{"formula": "Cu3Sn", "case": "(111) film, ~9 Å thick, outermost Sn replaced by Pt", "xc": "TM", "work function [eV]": 5.00}